First-principles data

According to PET-OMAD-S (machine-learned potential), CdAs₂ in P4₁2₁2 has an atomic volume of 27.0 Å³/atom.
According to DFT (PBEsol), Pt6In8Si in R-3 has an atomic volume of 19.2 Å³/atom.
According to PET-OMAD-S (machine-learned potential), Ti4N in Pm-3m has an atomic volume of 14.0 Å³/atom.
At the r2SCAN+rVV10 level, CoBiO₃ in Pnma shows an atomic volume of 10.8 Å³/atom.
At the MACE-MPA-0 (machine-learned potential) level, Co₄Hf₃Si₄ in Immm shows an atomic volume of 14.0 Å³/atom.
According to PET-OMAD-S (machine-learned potential), Mg₄Be₂TeSe₂S₃ in Cm has an atomic volume of 22.1 Å³/atom.
At the DFT (PBEsol) level, InGa4PSb4 in R3m shows an atomic volume of 28.0 Å³/atom.
At the PET-OMat-S (machine-learned potential) level, Ir₅Ti₆ in Cmmm shows an atomic volume of 16.0 Å³/atom.
At the r2SCAN meta-GGA level, Ta2Nb5 in R-3m shows an atomic volume of 18.0 Å³/atom.
According to DFT (PBEsol), Mo₂W₂Ta in R3̄m has an atomic volume of 15.9 Å³/atom.
At the DFT (PBEsol) level, PtCs₂H₄ in P4₂/mnm shows an atomic volume of 22.9 Å³/atom.
According to DFT (PBEsol), MgCoGe in P4/nmm has an atomic volume of 15.1 Å³/atom.